Calculations on the gas-phase dissociative ionization e⁻ + Si(OEt) → Si⁺ + OEt + 2 e⁻ with B2GP-PLYP-D3(BJ)//ωB97X-D3(BJ) (remark: not checked against measurements; a structure keeps a stray imaginary mode) yield a thermochemical threshold energy at 0 K of 12.55 eV.

Calculations on an O atom (neighbours Ga at 1.89 Å (which has 5 O), Ga at 1.89 Å (3 O), Ga at 1.92 Å (6 O); 2.79 Å from the defect) at interstitial H (charge -1; as H on metal; nearest metals Ga at 1.6 Å, Ga at 2.4 Å, Ga at 2.6 Å, Ga at 2.9 Å and Ga at 2.9 Å) in amorphous-phase Ga2O3 with LAK ΔSCF on r2SCAN geometries (remark: not checked against measurements; a learned potential made the glass; the structure isn't a minimum in HSE06; usually not the lowest form at this charge; without the cell's charged background, about 0.2 eV higher per unit of positive charge) yield a core-level O 1s binding-energy shift (relative to its element's mean in the defect-free film) of -0.43 eV.

Calculations on the gas-phase ion-pair formation e⁻ + HONO → NO2⁺ + H⁻ + e⁻ (parent molecule: nitrous acid) with CCSD(T)//ωB97X-D3(BJ) (remark: not checked against measurements) yield a thermochemical threshold energy at 0 K of 12.15 eV.

With r2SCAN, we obtain for a Zn atom (neighbours O at 1.94, 1.96 and 2.10 Å; nearest metal In at 2.94 Å; 4.8 Å from the defect) with the most spin in its sphere at an O vacancy holding one H (charge 0; as H on metal; the missing O was bonded to 1 In and 2 Zn; nearest metals Zn at 1.8 Å, In at 2.2 Å, Zn at 2.5 Å, Zn at 2.8 Å and Zn at 3.0 Å) in a-InGaZnO (In:Ga:Zn = 1:3:6) (remark: not checked against measurements; a learned potential made the glass; it may ionize in a larger cell; the isotropic part lacks core polarization; this form is never the stable one in HSE06) an isotropic ⁶⁷Zn hyperfine coupling of 324 MHz, a principal ⁶⁷Zn hyperfine value (smallest in size) of 314 MHz, a principal ⁶⁷Zn hyperfine value (middle in size) of 316 MHz and a principal ⁶⁷Zn hyperfine value (largest in size) of 341 MHz.